First-principles data

AuIrS4 (P2/m) by r2SCAN -> average volume per atom 19 Å³/atom
Nd₂CoPtO₆ (P2₁/c) by r2SCAN+U -> ratio of bulk modulus to shear modulus 3.18, longitudinal wave velocity 5.44 km/s, transverse speed of sound 2.56 km/s, average elastic wave velocity v_m 2.88 km/s, Debye characteristic temperature 372 K, minimum phonon thermal conductivity 1.1 W/(m K)
BaAu₅Sn₂ (Immm) by r2SCAN -> interband part of Im ε(ω) at a photon energy of 3 eV 8.5, interband part of Im ε(ω) at a photon energy of 5 eV 5.6
MgAg4Al2 (R-3m) by r2SCAN -> average Bader volume of Mg 5.8 Å^3, average Bader volume of Ag 23.5 Å^3, average Bader volume of Al 11.9 Å^3
BN₂H₇ (Pbcn) by r2SCAN+rVV10 -> number of 2p electrons per boron atom in filled states 2.5, centroid of the occupied B 2p PDOS (E_VBM = 0) -1.35 eV, number of 2p electrons per nitrogen atom in filled states 3.8, centroid of the occupied N 2p PDOS (E_VBM = 0) -5.10 eV, number of 1s electrons per hydrogen atom in filled states 0.7, centroid of the occupied H 1s PDOS (E_VBM = 0) -3.49 eV
CaZnOS (calcium zinc oxysulfide) (Pca2₁) by r2SCAN -> energy above the hull (EAH) 53 meV/atom, cohesion energy 4.39 eV per atom, D_calc 3.61 g/cm3; vs measured: CaZnOS (hexagonal, P63mc): density 3.66 g/cm³ (calculated from lattice parameters)
La₄Pd₁₀In₂₁ (C2/m) by r2SCAN -> distance between the nearest palladium and indium atoms 2.67 Å, distance between the nearest lanthanum and indium atoms 3.22 Å
Cu₂Zn₃Al (Fddd) by r2SCAN -> unscreened free-carrier plasma energy ħω_p 7.95 eV, minimum unscreened ħω_p over polarizations 7.39 eV, energy of the lowest-lying plasmon 14.16 eV, plasmonic FOM (−Re ε/Im ε) at 633 nm 0.85, solar absorptance α_s (opaque) 23 %, daylight transmission at 10 nm thickness 16 %
TiV₃ (P4/nmm) by r2SCAN -> average Bader volume of Ti 14.7 Å^3, average Bader volume of V 14.7 Å^3
BaAgGe (Imm2) by r2SCAN -> average volume per atom 27 Å³/atom
InGa₂I₃ (I4/mmm) by r2SCAN+rVV10 -> number of 5p electrons per iodine atom in filled states 5.1, centroid of the occupied I 5p PDOS (E_VBM = 0) -3.20 eV
CaNiIrGa₂ (I4̄m2) by r2SCAN -> optical absorption per unit volume of a small spherical particle in water between 400 and 700 nm 20 μm²/μm³, optical absorption per unit volume of a small spherical particle in water between 700 and 1350 nm 6.7 μm²/μm³